Simulation summary

## ordered CdS0.5Se0.5 (space group P3m1)
mBJ results
theoretical widest DOS gap near the Fermi level EF: 2.086 eV
theoretical E_gap (HOMO-LUMO): 2.086 eV

## BaAgSb (space group P-6m2), Bi incorporated on the Sb sublattice (site 2 of 2), substitution level 1/12
SCAN0 results
remark: doubtful
theoretical widest DOS gap near the Fermi level EF: 1.227 eV
theoretical E_gap (HOMO-LUMO): 1.227 eV